DFT results

Calculations on O18Ra2Ru7 (P-1, No. 2) with r2SCAN meta-GGA yield an average QTAIM atomic volume of Ra of 25.1 Å³, an average QTAIM atomic volume of Ru of 10.3 Å³ and an average QTAIM atomic volume of O of 11.7 Å³. With r2SCAN+rVV10, we obtain for AgSbSe4Sn2 (P2/m, No. 10) a Fermi-level density of states g(EF) in the presence of SOC of 0.14 per eV per atom.